rev-vdW-DF2 gives the reaction Co(CH2CHCH2)* + H* → Co* + CH3CHCH2* on Si-terminated CoSi2(111) (remark: the saddle is only one stage's, and another may be higher; DFT didn't follow the whole path) a Co-C separation at the saddle point for the dissociating bond of 2.90 angstrom, a dTS(C-H), forming bond of 1.10 angstrom, a ν‡ (magnitude of the imaginary frequency, fixed slab) of 76 cm⁻¹, a Q_ads^TS (Bader, net) of -0.95 e and a ZPE difference between transition state and initial state of 0.08 eV.

rev-vdW-DF2 gives surface decomposition of Co(C2H4)* to Co* + C2H4* over Co(0001) (remark: the saddle has no imaginary mode on a rigid slab) a Co-C separation at the saddle point for the dissociating bond of 2.86 angstrom, a Q_ads^TS (Bader, net) of -0.28 e and a ZPE difference between transition state and initial state of -0.05 eV.

rev-vdW-DF2 predicts that *Co(CH2CHCH2) → *Co + *CH2CHCH2 on CoSi(100), Co/Si-terminated (remark: DFT didn't follow the whole path) has a Co-C separation at the saddle point for the dissociating bond of 3.56 angstrom, a ν‡ (magnitude of the imaginary frequency, fixed slab) of 63 cm⁻¹, a Q_ads^TS (Bader, net) of -0.61 e and a ZPE difference between transition state and initial state of 0.01 eV.